Computed values

When cubic double perovskite Sr$_2$ZnMoO$_6$ is calculated with PBE, the a is 8.018 Å, the calculated density is 5.574 g/cm³, the mean nearest-neighbour distance is 2.122 Å, the minimum first-shell coordination distance d$_{min}$ of Mo is 1.923 Å and the longest Mo bond length in the first coordination shell is 1.923 Å.